Computed values

clean (111) surface of palladium, surface Pd atom (bonded to 9 Pd, and to Cl of the adsorbate; level with the adsorbate-free surface's top heavy atom; one of 3 alike) beside reacted ClF3 (split into Cl (on Pd) and 3 × F (on Pd)), adsorbed at a surface density of 0.95 × 10¹⁴ per cm²
functional: PBEsol ΔSCF on r²SCAN+rVV10 geometries
remark: its lab check passed, but had no case like this; other products may be lower
core-level Pd 3d5/2 binding energy (from the Fermi level, calibrated to one measured line): 334.99 eV
core-level Pd 3d5/2 binding-energy shift (relative to the substrate's own line): -0.09 eV